Simulation summary

r2SCAN run on Au3InGaSn in P21/m finished: colour CIELAB (L*) = 91, colour CIELAB (a*) = 0.00, colour CIELAB (b*) = 2, colour CIELAB (C*) = 2
r2SCAN run on C15 LaRh2 in Fd-3m, no. 227 finished: states at the Fermi level per eV per atom of its element (La 5d) = 0.21, states at the Fermi level per eV per atom of its element (La 4f) = 0.033, states at the Fermi level per eV per atom of its element (Rh 4d) = 0.44
r2SCAN run on ErGe3Ni in Cmmm, no. 65 finished: mean Bader charge (Er) = 1.62 e, mean Bader charge (Ni) = -0.56 e, mean Bader charge (Ge) = -0.35 e
r2SCAN run on Ga6InMg2 in Immm, no. 71 finished: permittivity at 633 nm (ε1) = -12, permittivity at 633 nm (ε2) = 39